bcc elemental mercury (001) (3.8 Å thick layer) was studied in MACE-MPA-0 (machine-learned potential), where its surface energy equals 0.10 J/m².

tetragonal HZO (110) (I4₁/a) (5.4 Å thick layer) was studied in DFT (PBE), where its electron affinity equals 2.22 eV.